DFT results

vdW-DF-cx gives rhombohedral Ga6AlSb7 (R3m) (remark: doubtful: it includes the strain energy of another functional's geometry) a formation energy per atom of -0.13 eV atom⁻¹.

revPBE+D3(BJ) gives La2CdSe4 (I-42d) (remark: doubtful: it includes the strain energy of another functional's geometry) a formation energy per atom of -1.63 eV atom⁻¹.

DFT (PBEsol) predicts that orthorhombic ordered Cs0.5Na0.5Cl (Cmcm) has a formation energy per atom of -1.91 eV atom⁻¹.

rVV10 predicts that trigonal W2MoO6 (P3m1) has a formation energy per atom of -2.02 eV atom⁻¹.